First-principles data

| Crystal | Symmetry | System | measured | Method | Result |
|---|---|---|---|---|---|
| rhombohedral ordered Hf0.5Zr0.5S2 | R-3m | - | - | r²SCAN+rVV10 | average volume per atom 19 Å³ per atom |
| fcc Cd | - | - | Cd (P63/mmc): band gap 0 eV (a metal, no gap) | r²SCAN+D3(BJ) | theoretical band gap E_g 0.0 eV |
| orthorhombic AlTa2C3 | Cmcm | with the lattice vectors of HfTa2C3 | - | PBEsol | DOS near E_F (about ±0.4 eV) 0.210 states/eV per atom |
| cubic YAu2Cd | Fm-3m | with the lattice vectors of YAu2In | - | MACE-MPA-0 (machine-learned potential) | frequency of the lowest Γ-point optical mode (negative values denote imaginary frequencies) 57.54 cm-1 |